DFT results

Compound & System & Functional & Remark & Harmonic wavenumber (intensity-weighted mean) [cm-1] \\
\hline
α-cristobalite SiO$_{2}$(101) surface with 4.9 single silanol groups per nm² & band of the antisymmetric C-H stretch of CH3 bonded to C (4 modes per cell) at the reacting site after the step O-SiMe3* + AlMe2(OiPr) → O-AlMe(OiPr)* + SiMe4 (earlier: SiMe3(NMe2) binds at O-H and loses NMe2 as HNMe2), 1.6 nm² cell & rev-vdW-DF2 & such values missed their lab check in r2SCAN+rVV10; the product may have lower forms & 3013 \\